Simulation summary

SiH2I* dissociation to SiH2* + I* on Si-terminated PtSi(011) (cell axes ordered b < a < c) was studied in harmonic transition-state theory on RPBE//rev-vdW-DF2, where its decadic logarithm of the forward rate coefficient in s⁻¹ at 200 °C equals 7.3, its decadic logarithm of the forward rate coefficient in s⁻¹ at 300 °C equals 8.2, its decadic logarithm of the forward rate coefficient in s⁻¹ at 400 °C equals 8.9 and its common logarithm of the rate constant of the back reaction in s⁻¹ per site, at 300 °C and unit coverages equals 7.0. an O vacancy in a stack of monoclinic HfO2(001) sandwiched between TaN(001) electrodes (in m-HfO2, 4.4 Å from the outermost atomic plane of the electrode at interface 1, coordinated by 3 Hf, 7.5×10¹³ cm⁻²) was studied in HSE06 (remark: one site in one model; only its sign was checked against measurements), where its shift of the metal/oxide barrier for electrons (positive toward higher effective work function) equals -0.01 eV. Within ωB97X-D3(BJ), an intermediate of the gas-phase ligand exchange Al(CH3CH(CH3)O)(CH3)2 + BH3 → AlH(CH3CH(CH3)O)(CH3) + BH2CH3 (singlet, with both the old and the new bonds) is found to have a d(Al–C) for the bond broken by the reaction of 2.16 Å, a Mayer bond index of the Al-C bond that the reaction cleaves of 0.42, a d(B–H) for the bond broken by the reaction of 1.29 Å, a Mayer bond index of the B-H bond that the reaction cleaves of 0.53, an Al–H distance (bond formed in the reaction) of 1.73 Å and a Mayer bond order for the aluminum–hydrogen bond established in the course of the reaction of 0.43. Within B2GP-PLYP-D3(BJ)//ωB97X-D3(BJ), gaseous FeOF (name: fluorooxoiron) (remark: not checked against measurements) is found to have an anion vertical detachment energy of 2.36 eV. the unimolecular decomposition of CrO2(g) to CrO(g) and O(g) was studied in PBE0-D3(BJ)//ωB97X-D3(BJ) (remark: not checked against measurements; the double hybrid and the other functionals disagree), where its BDE(0 K) equals 4.93 eV. The 90° Shockley partial in ZnTe in F-43m (Burgers vector 1/6⟨112⟩, line along ⟨110⟩, glide plane (111), lowest core structure found, dipole array with cores 20 Å apart) was studied in r2SCAN (remark: not checked against measurements; the cell has little or no gap, so it may not be converged), where its smallest Zn-Te bond distance at the Te core of the dislocation equals 2.59 Å and its longest Zn–Te bond length in the Te dislocation core equals 2.74 Å. Hf0.5Zr0.5O2 (polar orthorhombic, No. 29) doped with Gd on 3.12% of cation sites and F on 1.56% of anion sites (zero stress, single Zr16Hf15GdO63F SQS, homogeneous polarization switching via Pbcm, O ions crossing the cation planes) was studied in r2SCAN+rVV10 (remark: 4f levels left out), where its volume per cation site (TS) equals 32.95 Å^3 and its computed electronic band gap (at the transition state) equals 4.64 eV. Within CCSD(T)//ωB97X-D3(BJ), the gas-phase ligand exchange AlH(CH3)2 + SiH2Cl2 → Al(CH3)2Cl + SiH3Cl (remark: not checked against measurements) is found to have a 298 K reaction enthalpy of -80.5 kJ/mol. One N2 molecule in amorphous Si36O75H6 cell representing SiO2 with one OH per six silicon atoms (closest guest–host pair N···H at 2.12 Å, in one cell's bottleneck centred 0.96 Å from the nearest atom of the glass without the guest) was studied in PBE0-D3(BJ) on r2SCAN+rVV10 geometries (remark: not checked against measurements; the glass is a bond-switching model; the barrier is only a lower bound for its path), where its activation energy for permeation, from the gas phase to the top of the easiest path through the glass equals 0.84 eV and its ETS − E_min for diffusion (TS: highest point of the easiest path through the glass, min: lowest-energy site) equals 1.07 eV. The reaction [C2H3O2]* + WF6 → F* + [C2H3O2]WF5* at a full inhibitor layer of acetic acid (bound by AcOH → C2H3O2* + ½ H2; 5.6 per nm²) on TiN (100), bare (1.78 nm² supercell) was studied in rev-vdW-DF2//r2SCAN+rVV10 (remark: not checked against measurements), where its reaction energy with the products still adsorbed, referenced to the separated reactants equals -0.35 eV. adsorbed Al(C2H5)2(acac) on the mixed Al/Ir-terminated IrAl(110) surface (acac: acetylacetonate) was studied in detailed balance with unit sticking on r2SCAN+rVV10//rev-vdW-DF2 (remark: the same calculation in rev-vdW-DF2 missed its lab check on binding energies; a bond is so stretched that an adsorbate may be little more than its pieces), where its lg(k_des/s⁻¹) at T = 200 °C equals -3.0, its lg(k_des/s⁻¹) at T = 300 °C equals 1.5 and its lg(k_des/s⁻¹) at T = 400 °C equals 4.6. Within r2SCAN, the Al adatom on the Al termination of C2/m-CuAl(110) (cut: ideal, termination: lowest energy, cell angle β: 125°) (remark: this method missed its lab check on pure metals' adatoms; this ideal face wouldn't be stable in equilibrium; the path runs obliquely to this direction) is found to have a migration barrier parallel to [1-10] of 0.58 eV and an Em (⊥ [1-10]) of 0.58 eV. Within r2SCAN, a Zn atom (bonded to 4 O; 2.76 Å from the defect) at an O vacancy holding two H (charge +2; as one H on metal and a hydroxyl; the missing O was bonded to 2 In and 2 Zn; nearest metals In at 2.0 Å, Zn at 2.5 Å, In at 2.8 Å, Zn at 3.1 Å and Zn at 3.5 Å) in In-Ga-Zn oxide (amorphous, 1:1:2 metal atomic ratio) (remark: such values missed their lab check; a learned potential made the glass) is found to have a ⁶⁷Zn quadrupolar coupling constant C_Q of -27.0 MHz and a quadrupolar asymmetry of 0.63. Within r2SCAN, a free-standing 1.78 nm thick (101) film of moly disilicide in I4/mmm (18 atomic layers, Si termination top and bottom, bulk-truncated d12(Si–Mo) = 0.99 Å) (remark: not checked against measurements) is found to have a per-atom excess energy E_exc vs. bulk (0 K) of 0.219 eV/atom and an excess energy normalized by the nominal surface area at 0 K of 2.33 J m⁻². wurtzite Al0.75Sc0.25N with Be on 18.8% of the cation sites and compensating vacancies on 6.25% of the N sites (stress-free, one quasi-random Al27Sc12Be9N45 cell, lowest unconstrained path found for polarization reversal in 48 formula units) was studied in r2SCAN (remark: not checked against measurements), where its switching barrier Eb equals 35.6 meV per formula unit. Within ωB97M-V//r2SCAN+rVV10, the reaction Si* + H(Me2amd)(g) → Si(Me2amd)* + H* (on O) (Me2amd = N,N'-dimethylacetamidinate) at a top Si atom (originally bonded to 4 O) on amorphous SiO2 with 1.4 free OH per nm² (1.45 nm² cell) (remark: not checked against measurements; a state may be metastable; one patch of a glass that a learned potential made; the site is in a strained three-membered ring; the surface is metastable, as it has a lower form) is found to have a ligand-uptake reaction energy of -1.57 eV.